DFT results

L12 SnPt<sub>3</sub> [Pm-3m], point defect Ru<sub>Sn</sub>, 1 in 8 by DFT-HSE06 => electronic DOS in a window of about ±0.4 eV centered on the Fermi energy 0.308 states/eV per atom, spin polarization near the Fermi level -15.34 %, maximum atom-resolved spin moment 3.096 μ_B
(100)-oriented α-AuTi surface, 6.6 Å film by DFT-r2SCAN => computed E<sub>g</sub> 0.0 eV
Ta5NbS8 [Pm] by rMS-RPBEl => electronic DOS in a window of about ±0.4 eV centered on the Fermi energy 0.389 states/eV per atom
(110)-oriented monoclinic Cr<sub>2</sub>Mg<sub>2</sub>O<sub>7</sub> surface [C2/m], 14.8 Å film by DFT-PBEsol => maximum atom-resolved spin moment 1.201 μ_B
α-GeSe [Pnma], point defect O<sub>Se</sub>, 1 in 16 by DFT (LDA) => substitution energy E<sub>sub</sub> -1.5 eV
ilmenite-type ZnSiO<sub>3</sub>, point defect Ga<sub>Zn</sub>, 1 in 8 by DFT-HSE06 (remark: doubtful: it includes the strain energy of another functional's geometry) => substitution energy E<sub>sub</sub> 2.1 eV
(100)-oriented monoclinic Zn<sub>4</sub>AgNi surface [C2/m], 4.3 Å film by DFT-r2SCAN => nearest-neighbor distance averaged over all atoms 2.479 angstrom, film thickness measured between the outermost atomic centers 2.721 angstrom, shortest interatomic distance d<sub>min</sub> 2.432 angstrom
Zr2MoGe2 [P4/mbm], (100) surface, 6.8 Å film by PBEsol+DMFT => largest lasting magnetic moment of any d shell in the paramagnetic regime 0.239 μ_B, largest instantaneous d-shell moment m<sub>inst</sub> 1.802 μ_B, quasiparticle mass enhancement factor m*/m<sub>b</sub> 1.074
monoclinic Mo<sub>2</sub>TiWSe<sub>8</sub> [Cm] by r2SCAN+D3(BJ) => length of lattice vector a 26.39 angstrom, unit cell dimension b 3.331 angstrom, lattice constant c 5.805 angstrom
Pd2AuZn [Fm-3m], (110) surface, 11.0 Å film by DFT-r2SCAN => nearest-neighbor distance averaged over all atoms 2.654 angstrom, film thickness measured between the outermost atomic centers 9.208 angstrom, shortest interatomic distance d<sub>min</sub> 2.617 angstrom
KLi6IrO6 [R-3m], neutral O vacancy, 28-atom cell by DFT-HSE06 => electronic DOS in a window of about ±0.4 eV centered on the Fermi energy 0.017 states/eV per atom, cell spin magnetic moment 4 μ_B, maximum atom-resolved spin moment 1.207 μ_B
HfZrS2Se2 [C2/m] by rVV10 => m<sub>e</sub>* 0.60 m₀
tetragonal Bi<sub>3</sub>Ca<sub>4</sub>Ba<sub>2</sub>F<sub>2</sub> [I4/mmm], neutral point defect Va<sub>Bi</sub> (9-fold site), 33-atom cell by DFT-r2SCAN => average outward breathing displacement of the defect's nearest neighbours -0.026 angstrom, max. displacement of host atoms 0.182 angstrom
monoclinic InSbF<sub>6</sub> [C2/m], point defect Ti<sub>In</sub>, 1 in 4 by DFT-PBEsol (remark: doubtful: it relaxed to a cell whose proportions differ from the given one's by over 8%) => substitution energy E<sub>sub</sub> -3.1 eV
CoOsF6 [R-3], (11-20) surface, 5.2 Å film by LDA+U => CBM depth below vacuum 6.8 eV
orthorhombic W₂TiMoSi₄ [Pmm2], Cr dopant on a W site (CrW) (site 3 of 4), 1 in 8 by HSEsol => electronic DOS in a window of about ±0.4 eV centered on the Fermi energy 0.350 states/eV per atom